Simulation summary

According to LDA, tetragonal VNi2Pd (P4/mmm, #123) (remark: doubtful: it includes the strain energy of another functional's geometry) has an energy of mixing from VPd3 and VNi3 in the Pm-3m structure of 39.36 meV/atom.
According to LDA, tetragonal V2NiPd5 (I4/mmm, #139) (remark: doubtful: it includes the strain energy of another functional's geometry) has an energy of mixing from VPd3 and VNi3 in the Pm-3m structure of 35.70 meV/atom.